First-principles data

## gas-phase reaction ZrH4 → ZrH3 + H
ωB97M-V//PBE0-D3(BJ) results
remark: not checked against measurements
bond dissociation enthalpy, ΔH_298: 304.5 kJ mol⁻¹
ΔG (298 K, 1 bar): 267 kJ mol⁻¹
ΔG (500 K, 1 bar): 241 kJ mol⁻¹
ΔG (700 K, 1 bar): 214 kJ mol⁻¹

## gas-phase reaction AlH2(NEtMe) → AlH2 + NEtMe
ωB97M-V//PBE0-D3(BJ) in PySCF results
remark: not checked against measurements
bond dissociation enthalpy, ΔH_298: 401.1 kJ mol⁻¹

## gas-phase reaction ZnCl(NHtBu) → ZnCl + NHtBu
PBE0-D3(BJ) results
remark: not checked against measurements
bond dissociation enthalpy, ΔH_298: 302.3 kJ mol⁻¹
reaction entropy change at 298 K, 1 bar: 163 J/(mol K)

## gas-phase reaction GeMe3(NEtMe) → GeMe3 + NEtMe
CCSD(T)//PBE0-D3(BJ) results
remark: not checked against measurements
bond dissociation enthalpy, ΔH_298: 322.5 kJ mol⁻¹

## gas-phase reaction BF → B + F
ωB97M(2)//PBE0-D3(BJ) results
remark: not checked against measurements
bond dissociation enthalpy, ΔH_298: 758.2 kJ mol⁻¹

## gas-phase reaction TiF2(OH)2 → TiF2(OH) + OH
ωB97M(2)//PBE0-D3(BJ) results
remark: not checked against measurements
bond dissociation enthalpy, ΔH_298: 442.1 kJ mol⁻¹

## gas-phase reaction ReI(CO)5 → ReI(CO)4 + CO
PBE0-D3(BJ) results
remark: not checked against measurements
bond dissociation enthalpy, ΔH_298: 142.0 kJ mol⁻¹
reaction entropy change at 298 K, 1 bar: 161 J/(mol K)

## gas-phase reaction BBr3(OMe2) → BBr3 + Me2O
r2SCAN-D4//PBE0-D3(BJ) results
remark: this method missed its lab check
bond dissociation enthalpy, ΔH_298: 48.0 kJ mol⁻¹

## gas-phase reaction CuCl(NMe3) → CuCl + NMe3
ωB97M(2)//PBE0-D3(BJ) results
remark: this method missed its lab check
bond dissociation enthalpy, ΔH_298: 204.4 kJ mol⁻¹

## gas-phase reaction GeH3Et → GeH2Et + H
CCSD(T)//PBE0-D3(BJ) results
bond dissociation enthalpy, ΔH_298: 357.6 kJ mol⁻¹

## gas-phase reaction BH3(OMe2) → BH3 + Me2O
ωB97M-V//PBE0-D3(BJ) results
remark: this method missed its lab check
bond dissociation enthalpy, ΔH_298: 81.5 kJ mol⁻¹
ΔG (298 K, 1 bar): 39 kJ mol⁻¹
ΔG (500 K, 1 bar): 10 kJ mol⁻¹
ΔG (700 K, 1 bar): -18 kJ mol⁻¹

## the gas-phase reaction Al(nBu)Cl2 → AlCl2 + nBu
PBE0-D3(BJ) results
remark: not checked against measurements
bond dissociation enthalpy, ΔH_298: 323.0 kJ mol⁻¹
reaction entropy change at 298 K, 1 bar: 195 J/(mol K)

## gas-phase reaction MoF(OH)4 → MoF(OH)3 + OH
r2SCAN-D4//PBE0-D3(BJ) results
remark: not checked against measurements
bond dissociation enthalpy, ΔH_298: 357.7 kJ mol⁻¹

## the gas-phase reaction ScCp2Cl → ScCp2 + Cl
ωB97M(2)//PBE0-D3(BJ) results
remark: not checked against measurements
bond dissociation enthalpy, ΔH_298: 496.0 kJ mol⁻¹

## gas-phase reaction WO(NEt2)4 → WO(NEt2)3 + NEt2
PBE0-D3(BJ) results
remark: not checked against measurements
bond dissociation enthalpy, ΔH_298: 225.6 kJ mol⁻¹
reaction entropy change at 298 K, 1 bar: 266 J/(mol K)

## gas-phase reaction SiCl4(NCMe) → SiCl4 + MeCN, NCMe: acetonitrile
r2SCAN-D4//PBE0-D3(BJ) results
remark: not checked against measurements; a ligand is only loosely held
bond dissociation enthalpy, ΔH_298: 6.3 kJ mol⁻¹

## gas-phase reaction MgCp(hmds) → MgCp + hmds, hmds: bis(trimethylsilyl)amido
PBE0-D3(BJ) results
remark: not checked against measurements
bond dissociation enthalpy, ΔH_298: 381.9 kJ mol⁻¹
reaction entropy change at 298 K, 1 bar: 180 J/(mol K)

## gas-phase reaction Hf(NiPr2)(OMe)3 → Hf(OMe)3 + NiPr2
ωB97M-V//PBE0-D3(BJ) results
remark: not checked against measurements
bond dissociation enthalpy, ΔH_298: 378.1 kJ mol⁻¹
ΔG (298 K, 1 bar): 310 kJ mol⁻¹
ΔG (500 K, 1 bar): 261 kJ mol⁻¹
ΔG (700 K, 1 bar): 213 kJ mol⁻¹

## gas-phase reaction AuMe3(PMe3) → AuMe3 + PMe3
PBE0-D3(BJ) results
remark: this method missed its lab check
bond dissociation enthalpy, ΔH_298: 181.9 kJ mol⁻¹
reaction entropy change at 298 K, 1 bar: 180 J/(mol K)

## the gas-phase reaction GeMe3(nPr) → GeMe3 + nPr
ωB97M-V//PBE0-D3(BJ) results
bond dissociation enthalpy, ΔH_298: 322.4 kJ mol⁻¹
ΔG (298 K, 1 bar): 266 kJ mol⁻¹
ΔG (500 K, 1 bar): 226 kJ mol⁻¹
ΔG (700 K, 1 bar): 186 kJ mol⁻¹

## gas-phase reaction Sr(NEtMe)2 → Sr(NEtMe) + NEtMe
CCSD(T)//PBE0-D3(BJ) results
remark: not checked against measurements
bond dissociation enthalpy, ΔH_298: 264.2 kJ mol⁻¹

## gas-phase reaction GeMe2(OMe)2 → GeMe(OMe)2 + Me
ωB97M-V//PBE0-D3(BJ) results
bond dissociation enthalpy, ΔH_298: 338.5 kJ mol⁻¹
ΔG (298 K, 1 bar): 288 kJ mol⁻¹
ΔG (500 K, 1 bar): 253 kJ mol⁻¹
ΔG (700 K, 1 bar): 218 kJ mol⁻¹

## gas-phase reaction LaCp2(NMe2) → LaCp2 + NMe2
ωB97M-V//PBE0-D3(BJ) results
remark: not checked against measurements
bond dissociation enthalpy, ΔH_298: 345.4 kJ mol⁻¹
ΔG (298 K, 1 bar): 295 kJ mol⁻¹
ΔG (500 K, 1 bar): 259 kJ mol⁻¹
ΔG (700 K, 1 bar): 224 kJ mol⁻¹

## gas-phase reaction Ga(NMe2)2(OiPr) → Ga(NMe2)2 + OiPr
PBE0-D3(BJ) results
remark: not checked against measurements
bond dissociation enthalpy, ΔH_298: 362.0 kJ mol⁻¹
reaction entropy change at 298 K, 1 bar: 188 J/(mol K)